DFT results

[r²SCAN+rVV10 with PBEsol's Born charges and ε∞] perovskite-phase SrTiO₃ with La occupying 1 of the Sr sites and Al occupying 1 of the Ti sites in 4 formula units, lowest arrangement found, (110) film clamped to the lattice of SrRuO3, space group P1, pseudocubic axes a ≤ b, single domain at 0 K and fixed strain (remark: this method missed its lab check; a very soft mode makes the permittivity uncertain normal to the film; functionals disagree on how polar it is; for one orientation of the dopants; the cell is polar, so this may be a frozen ferroelectric's response; its symmetry isn't settled; omits the quantum motion that keeps real SrTiO3 non-polar): mean static permittivity = 336, static permittivity normal to the film = 309, static permittivity along a = 770, static permittivity along b = 163, static permittivity along c = 80.0
[PBEsol with spin–orbit coupling + Landauer transport] Cl at the Σ3(111)[11̄0] coherent twin boundary in fcc Ir, substitutional at Ir site, 1.3 solute atoms/nm² (remark: the same calculation in r2SCAN missed its lab check on pure metals' clean boundaries; may not be converged): specific resistance added to the clean boundary's = 0.105 fΩ m², specific resistance = 0.243 fΩ m², mean electron reflection probability = 30.6 %, Landauer conductance per area = 1.259 ×10¹⁵ S/m²
[rev-vdW-DF2//r²SCAN+rVV10] SiO₂(101) surface (α-cristobalite) bearing 4.9 OH/nm² as single silanols, reaction O-H* + SiMe2(NMe2)2 → O-SiMe(NMe2)2* + CH4 (first ligand exchange), 1.63 nm² supercell (remark: not checked against measurements): adsorption energy before reaction (negative if bound) = -0.91 eV, reaction energy (from the separated reactants to the separated products) = -1.80 eV, reaction energy (from the separated reactants to the separated products, at the best site found) = -1.98 eV, reaction energy (from the separated reactants to the adsorbed products, before desorption) = -1.95 eV, desorption energy of the gaseous product = 0.15 eV
[ωB97M-V//ωB97X-D3(BJ)] gaseous SO2I2, name: diiododioxosulfur (remark: not checked against measurements; spin-contaminated): anion vertical detachment energy = 4.11 eV
[r²SCAN+rVV10] Cl-covered Si(001)-2×1, reaction SiCl2(g) + Cl* → SiCl3* (insertion in a surface bond) at a surface Si atom, 2.36 nm² cell (remark: not checked against measurements): adsorption energy before reaction (negative if bound) = -0.28 eV, reaction energy (from the separated reactants to the product) = -1.67 eV
[HSE06//r²SCAN+rVV10] germanium (100) surface, initially bare with p(2×2) buckled dimers, with 7.8 × 10¹⁴ F atoms/cm² adsorbed, 1.28 nm² supercell (remark: a rebuilt layer, which a real surface needn't reach; r2SCAN+rVV10 missed its lab check on level shifts): shift of the vacuum level from the unmodified surface (against the potential deep in the slab) = 2.10 eV
[r²SCAN on r²SCAN+rVV10 geometries] bare RuAl(110), Cl atom (in Cl3Hf; bonded to Hf; Cl-Hf 2.33 Å) of reacted HfCl4 (split into Cl3Hf (on Al and Ru) and Cl (on Al and Ru)), coverage 1.00 per nm² (remark: other products may be lower): Bader charge of Cl (ground state) = -0.63 e, Bader charge of Cl (with the core hole, counting its charge) = 0.04 e, adsorbate's gain of Bader electrons with the core hole (which overstates the charge transfer) = 0.65
[HSE06] HfO₂/Si(001) interface with a nearby oxygen vacancy, d = 3.8 Å into a-HfO₂ from interface #1, Si(001) (upper face)/HfO₂, site CN = 4 (to Hf) (remark: one site in one model; not converged with the cell's size; a lower structure may be missing; this method missed its lab check): effective correlation energy U (charge +1) = -0.21 eV
[RPBE] S substituting for Al at the metastable form of the coincidence interface of Al3Sc(111) with N-terminated wurtzite AlN(000-1), 1 solute per 1.16 nm², 4:13 surface unit cell match, twist angle 13.9°, AlN strain 3.2% and 3.2% (remark: not checked against measurements; an idealized interface, with no sites tried inside the AlN; the clean interface may be only metastable; the solute relaxes over 1 Å off that site): segregation energy from a substitutional site in bulk Al3Sc (negative if bound) (most stable site) = -1.84 eV
[r2SCAN] amorphous indium gallium oxide with an atomic In:Ga ratio of 3:1, O atom (bonded to 4 In; 3.99 Å from the defect) at an O vacancy holding two H (charge 0; as two H on metals; the missing O was bonded to 1 In and 2 Ga; nearest metals Ga at 1.9 Å, Ga at 2.0 Å, In at 2.3 Å, In at 3.2 Å and Ga at 3.2 Å) (remark: such values missed their lab check; a learned potential made the glass): quadrupole coupling C_Q of ¹⁷O = 1.70 MHz, field-gradient asymmetry η = 0.21
[rev-vdW-DF2] reaction Al(acac)(CH3)2* → Al(CH3)2* + acac* on Mo(111), acac: acetylacetonate (remark: this method puts whole depositions too far uphill): reaction energy (each species adsorbed separately) = -0.44 eV
[HSE06] polar o-Hf₀.₅Zr₀.₅O₂ with 6.25% of the cations replaced by Te, relaxed lattice parameters and positions (zero stress), one Hf₁₅Zr₁₅Te₂O₆₄ SQS, no configurational averaging (remark: not checked against measurements): Hill bulk modulus = 202 GPa, Hill shear modulus = 108 GPa
[r²SCAN+rVV10] Ti(OMe)4 adsorbed on hydroxylated anatase TiO2(001), with 4.7 terminal OH per nm², 0.78 intact molecules per nm² (remark: the real surface's reconstruction is left out): deformation energy of the surface = 1.63 eV, deformation energy of the adsorbate = 1.34 eV, interaction energy of the deformed adsorbate and surface = -5.31 eV, nonlocal dispersion term of the adsorption energy = -0.74 eV
[rev-vdW-DF2] cyclo[CH₂CH₂CH₂CH₂CHCH]* + * → cyclo[CH₂CH₂CH₂CHCHCH]* + H* over W(110) (remark: this method missed its lab check): activation barrier from the adsorbed reactant = 0.22 eV, energy of the transition state relative to the gas-phase reactant = -1.63 eV
[r²SCAN+rVV10//rev-vdW-DF2] CHNH2 adsorbed on Co/Si-terminated CoSi(100) (remark: the same calculation in rev-vdW-DF2 missed its lab check; the slab's lower magnetic state isn't used): formation energy (against CH4(g), NH3(g) and H2(g)) = 0.71 eV
[r²SCAN+rVV10] Mg/Ru(0001) surface alloy with 0.25 ML Mg in the top layer (remark: the slab's magnetism may be an artefact; the added element's arrangement is assumed): work function = 4.56 eV
[HSE06-D3(BJ) on r²SCAN+rVV10 geometries] parallel-stacked heterobilayer of SnSe₂ on HfSe₂ switched from AbC AbC to AbC BcA by interlayer sliding, registry given bottom first, anions in caps, strained to a shared lattice constant a (remark: not checked against measurements): change in the electrostatic potential step (vacuum above minus below) = -35.6 mV, switchable 2D polarization (half the magnitude of the change in the vertical dipole per area) = 0.158 pC/m
[r²SCAN+rVV10//rev-vdW-DF2] the reaction 3 Mo(N(CH3)2)4(g) + 1/2 Si2Cl6(g) → Mo3Si(s) + 12 CH3NCH2(g) + 9/2 H2(g) + 3 HCl(g) (remark: this method missed its lab check, putting depositions too far uphill): electronic reaction energy = 12.08 eV, reaction free energy with each gas at 1 bar (200 °C) = -1.17 eV, reaction free energy with each gas at 1 bar (300 °C) = -3.51 eV, reaction free energy with each gas at 1 bar (400 °C) = -5.86 eV
[r²SCAN-D4/SMD//B3LYP-D4 with 12 explicit outer waters] complexation reaction [Hf(OH)₄(H₂O)₂] + C₂H₂O₄ ⇌ [Hf(C₂O₄)(OH)₂(H₂O)₃] + H₂O in aqueous medium, ligand, in any protonation state: oxalate (remark: not checked against measurements, and ωB97M-V/SMD's mean absolute error on binding constants is 1.8 log units): log10 of the equilibrium constant at 25 °C = 14.6
[r²SCAN+rVV10] Ga-substituted polar orthorhombic Hf₀.₅Zr₀.₅O₂ with Ga on 6.25% of cation sites and 1.56% of the O sites vacant to compensate it, zero stress, single Hf₁₅Zr₁₅Ga₂O₆₃ SQS, homogeneous polarization switching via Pbcm, O ions crossing the cation planes: volume per cation site (at the transition state) = 32.52 Å³, computed band gap (at the transition state) = 3.82 eV
[r²SCAN+rVV10] Si-substituted HfO₂ in the antipolar orthorhombic Pbca structure (3.12% of cation sites) with uncompensated vacancies on 3.12% of the O sublattice, relaxed lattice parameters and positions (zero stress), one Hf₃₁SiO₆₂ SQS, no configurational averaging: effective coordination number of Si = 2.0, mean bond length of Si = 1.776 Å, effective coordination number of Hf = 6.7, mean bond length of Hf = 2.130 Å, effective coordination number of O = 3.4, mean bond length of O = 2.120 Å
[ωB97M-V] gas-phase reaction SiH3(GeH3) → SiH2 + GeH4 (remark: this method missed its lab check; the saddle lies below the separated products): activation enthalpy at 298 K (one step) = 199.3 kJ/mol, Gibbs energy of activation at 298 K and 1 bar (one step) = 197 kJ/mol, Gibbs energy of activation at 500 K and 1 bar (one step) = 197 kJ/mol, Gibbs energy of activation at 700 K and 1 bar (one step) = 196 kJ/mol, activation entropy at 298 K and 1 bar (one step) = 6 J/(mol K)
[ωB97M-V/C-PCM//B3LYP-D4] the aqueous cleavage of the Hf-N bond of Hf(OH)3-NHHf(OH)3 (a cluster model of the oxidised surface of a nitride of Hf) by H3PO4, 3 further explicit waters, etchant at 1 mol/L, a path on which the metal first binds the new group (remark: this method missed its lab check; the change with temperature is unreliable; rough, as its top isn't a saddle; the metal has fewer neighbors than in many solids, so may react far more easily than its film; the metal may hold too few waters; ωB97M-V's barriers on metals are below measured ones; forms with a further bridge, which can be much lower, were left out): log10 of the Eyring rate per bond in s⁻¹ (80 °C, 1 mol/L of etchant) = 2.2, log10 of the Eyring rate per bond in s⁻¹ (160 °C, 1 mol/L of etchant) = 4.2
[HSE06 ΔSCF on r²SCAN+rVV10 geometries] hydroxylated m-HfO₂(1̄11) with terminal and bridging OH coverages of 2.3 and 2.3 nm⁻², C atom (bonded to 3 H and C; 1.6 Å above the adsorbate-free surface's top heavy atom) of intact adsorbed ZnEt2, 0.76 nm⁻² coverage (remark: not checked against measurements): core-level C 1s binding-energy shift (relative to C bonded to 3 H and C in gaseous ZnEt2) = -0.86 eV
[PBE0-D3(BJ)//ωB97X-D3(BJ)] gas-phase dissociation BiMe2 → BiMe + CH3 (remark: not checked against measurements): bond dissociation energy at 0 K = 1.78 eV
[harmonic transition-state theory on RPBE//rev-vdW-DF2] reaction Al(iPr-amd)(C2H5)2* → Al(iPr-amd)(C2H5)* + C2H5* on Al-terminated θ-CuAl2(001), iPr-amd: N,N'-diisopropylacetamidinate: log10 of the backward rate constant in s⁻¹ (300 °C, per site at unit coverages) = -3.4, log10 of the reaction probability per collision from the gas (300 °C) = -29.0
[ωB97M-V//ωB97X-D3(BJ)] the gas-phase dissociation InI3⁺ → InI2⁺ + I (remark: not checked against measurements): dissociation energy at 0 K = 0.64 eV
[r2SCAN] amorphous InGaZnO_x (In/Ga/Zn molar ratio 4/2/3), O atom (bonded to 1 In and 2 Ga; 2.51 Å from the defect) at an O vacancy holding two H (charge 0; as two H on metals; the missing O was bonded to 3 In; nearest metals In at 2.0 Å, In at 2.2 Å, In at 2.3 Å, Ga at 3.0 Å and Zn at 3.1 Å) (remark: such values missed their lab check; a learned potential made the glass): quadrupole coupling C_Q of ¹⁷O = 4.16 MHz, field-gradient asymmetry η = 0.54
[PBEsol] rutile TiO₂ with 1 Ti replaced by Sn in a supercell of 8 formula units, (101) epi layer, fully strained to MoO₂, sp. gr. P1 (remark: not checked against measurements; for one orientation of the dopants): strain energy relative to the stress-free cell = 56.6 meV per formula unit, mean in-plane stress (positive if tensile) = 7.5 GPa, strain imposed on the film's plane through the basal lattice constant (positive if tensile) = 4.82 %, strain imposed on the film's plane through lattice constant c (positive if tensile) = -6.74 %
[PBEsol] Al₃Sc (scandium trialuminide) (Pm3̄m), substitutional Mn impurity at the Al site (remark: not checked against measurements): formation energy relative to that of Mn's most stable site (extreme Al-rich limit, where a native defect costs no energy) = 1.23 eV, formation energy relative to that of Mn's most stable site (extreme Sc-rich limit, where a native defect costs no energy) = 0.00 eV, formation energy relative to that of Mn's most stable site (chemical potentials midway between their two extremes) = 0.00 eV
[LAK on r²SCAN geometries] amorphous InGaZnO4 of low density (4.75 g/cm³), O vacancy holding one H (charge 0; as H on metal; the missing O was bonded to 1 In, 1 Ga and 1 Zn; nearest metals Zn at 1.7 Å, Ga at 1.9 Å, In at 2.8 Å, Ga at 3.2 Å and Zn at 3.7 Å) (remark: not checked against measurements; a learned potential made the glass; it may ionize in a larger cell; this form is never the stable one in HSE06): standard deviation of the whole ESR pattern from In, Ga and H hyperfine splittings = 435.4 mT, standard deviation of the whole ESR pattern from In, Ga and H hyperfine splittings (without the nucleus that adds most) = 41.9 mT, participation ratio of the spin (as a share of a cell of about 170 atoms) = 0.045
[r²SCAN+rVV10] wurtzite AlN alloyed with Mg and Ta at 25% and 12.5% of the cation sites, respectively, (0001) film, equibiaxial strain +3%, one SQS realization, cell contents Al₃₀Mg₁₂Ta₆N₄₈ (remark: this method missed its lab check): optical permittivity perpendicular to c = 4.82, optical permittivity along c = 5.21